Simulation summary

amorphous oxide with a metal composition of In:Ga:Zn = 2:1:1, O atom (bonded to 4 In; 2.41 Å from the defect) at an O vacancy holding two H (charge +2; as one H on metal and a hydroxyl; the missing O was bonded to 3 In; nearest metals In at 1.9 Å, In at 2.1 Å, In at 2.3 Å, In at 3.1 Å and Ga at 3.3 Å); HSE06 on r2SCAN geometries (remark: such values missed their lab check; a learned potential made the glass); quadrupole coupling C_Q of ¹⁷O: -1.63 MHz
baddeleyite-type hafnia, Na_Hf center, charge -2, spin 1/2, about C1 symmetry, nucleus: Hf with 7 O at 1.98 to 2.28 Å, 4.68 Å from the atom with the most spin; hybrid DFT (HSE06) (remark: this charge is never the stable one; the isotropic part lacks core polarization); isotropic ¹⁷⁷Hf hyperfine coupling a: 1.96 MHz; axial ¹⁷⁷Hf hyperfine coupling b (A∥ = a + 2b): 0.29 MHz